Calculated properties

[HSE06 on r2SCAN geometries] non-crystalline Ga-Zn oxide of metal composition Ga:Zn = 5:1, O atom (bonded to 3 Ga; 3.64 Å from the defect) at an O vacancy holding two H (charge +2; as one H on metal and a hydroxyl; the missing O was bonded to 3 Ga; nearest metals Ga at 1.6 Å, Ga at 2.6 Å, Ga at 3.0 Å, Ga at 3.3 Å and Ga at 3.3 Å) (remark: such values missed their lab check; a learned potential made the glass): quadrupole coupling C_Q of ¹⁷O = 5.88 MHz
[r2SCAN] In-Ga-Zn oxide (amorphous, 10:1:1 metal atomic ratio), O atom (bonded to 3 In at 2.06 to 2.24 Å), quenched structure 6, no defects (remark: such values missed their lab check; a learned potential made the glass): quadrupole coupling C_Q of ¹⁷O = -3.73 MHz, field-gradient asymmetry η = 0.79
[HSE06 on r2SCAN geometries] amorphous Ga-Zn oxide (Ga:Zn = 1:1), O atom (bonded to 3 Ga; 3.03 Å from the defect) at interstitial H (charge -1; as H on metal; nearest metals Zn at 1.7 Å, Zn at 1.8 Å, Ga at 3.0 Å, Ga at 3.1 Å and Ga at 3.1 Å) (remark: such values missed their lab check; a learned potential made the glass; usually not the lowest form at this charge): quadrupole coupling C_Q of ¹⁷O = 6.33 MHz
[r2SCAN] amorphous In-Ga oxide (In:Ga = 3:1), O atom (bonded to 4 In; 3.05 Å from the defect) at an O vacancy with one H 2.3 Å away (charge -1; as H on metal; the missing O was bonded to 3 In; the metals nearest to the vacant site are In at 1.3 Å, In at 2.0 Å, In at 2.5 Å, In at 3.7 Å and In at 3.8 Å) (remark: such values missed their lab check; a learned potential made the glass; the structure isn't a minimum in HSE06; it may ionize in a larger cell; metals trap two of the electrons, and in HSE06 such forms are almost never as stable as charge +1): quadrupole coupling C_Q of ¹⁷O = 2.75 MHz, field-gradient asymmetry η = 0.10